Computed values

Task: estimate the PBEsol result for the (11-20) surface of ScZrPSe (R3m) (5.5 Å film).
Answer: near-Fermi-level density of states (DOS, window half-width ≈ 0.2 eV) 0.567 states/eV per atom

Q: What does PBEsol give for a (100)-oriented surface of gadolinium iridium silicide GdIr2Si2 (I4/mmm) (4.0 Å film) (remark: not the ground state)?
A: The near-Fermi-level density of states (DOS, window half-width ≈ 0.2 eV) is 0.785 states/eV per atom, the spin polarisation in the vicinity of the Fermi level is -8.17 % and the maximum local spin moment is 6.942 μ_B.